First-principles data

P-type conduction in Li5 O5 Sb1 (C2/m, No. 12) was studied in HSE06 with spin–orbit coupling, where its thermoelectric power at 300 K and a carrier density of 1e+18 cm⁻³ equals 648 μV K⁻¹, its thermoelectric power at 300 K and a carrier density of 1e+19 cm⁻³ equals 451 μV K⁻¹, its thermoelectric power at 300 K and a carrier density of 1e+20 cm⁻³ equals 266 μV K⁻¹ and its thermoelectric power at 300 K and a carrier density of 1e+21 cm⁻³ equals 144 μV K⁻¹. Holes in alpha-SnSe (Pnma) was studied in r2SCAN with spin–orbit coupling (remark: The undoped crystal's own electrons and holes change the coefficient by 10 μV/K or more up to 10¹⁸ per cm³ at 900 K, and the second set's often at heavier doping and lower temperature too. Those values hang on the gap, and on giving electrons and holes the same relaxation time. r2SCAN usually makes a gap too narrow. HSE06 gives these bands a gap of 1.01 eV), where its thermoelectric power at 300 K and a carrier density of 1e+18 cm⁻³ equals 487 μV K⁻¹, its thermoelectric power at 300 K and a carrier density of 1e+19 cm⁻³ equals 293 μV K⁻¹, its thermoelectric power at 300 K and a carrier density of 1e+20 cm⁻³ equals 131 μV K⁻¹ and its thermoelectric power at 300 K and a carrier density of 1e+21 cm⁻³ equals 28 μV K⁻¹. P-type conduction in Al6 B5 F3 O15 (P6_3/m, No. 176) was studied in r2SCAN with spin–orbit coupling (remark: The holes are so heavy that they may hop rather than move in bands, which the calculation assumes), where its thermoelectric power at 300 K and a carrier density of 1e+18 cm⁻³ equals 749 μV K⁻¹, its thermoelectric power at 300 K and a carrier density of 1e+19 cm⁻³ equals 551 μV K⁻¹, its thermoelectric power at 300 K and a carrier density of 1e+20 cm⁻³ equals 354 μV K⁻¹ and its thermoelectric power at 300 K and a carrier density of 1e+21 cm⁻³ equals 168 μV K⁻¹. Within HSE06 with spin–orbit coupling, n-type carriers in Mg3 O6 W1 (R-3, No. 148) is found to have a thermoelectric power at 300 K and a carrier density of 1e+18 cm⁻³ of -752 μV K⁻¹, a thermoelectric power at 300 K and a carrier density of 1e+19 cm⁻³ of -554 μV K⁻¹, a thermoelectric power at 300 K and a carrier density of 1e+20 cm⁻³ of -358 μV K⁻¹ and a thermoelectric power at 300 K and a carrier density of 1e+21 cm⁻³ of -174 μV K⁻¹.